A (100) slab of CoIrRu2 (I4/mmm, no. 139) (t_film = 3.7 Å) was studied in PBE, where its surface energy per unit area equals 2.79 J m-2.
In at the Hf position in zircon-type HfSiO4 (1 in every 6 substituted) was studied in SevenNet-l3i5+D3(BJ) (machine-learned potential), where its substitution energy E_sub equals 8.26 eV.
Within PBE, a (11-20) slab of TiLa2MgO6 (R-3, no. 148) (t_film = 8.4 Å) is found to have an electron affinity χ of 2.76 eV.
The (10-10) surface of L11 NiCu (R-3m) (3.5 Å film) was studied in LDA, where its surface energy per unit area equals 2.53 J m-2.